Compound	Symmetry	Method	Result
C8H22MnSi2	P-1, no. 2	HSE06	calculated least direct gap 4.68 eV
Ca2Ga2Sn	Cmmm	r2SCAN	permittivity at 633 nm (ε1) -3.1; permittivity at 633 nm (ε2) 14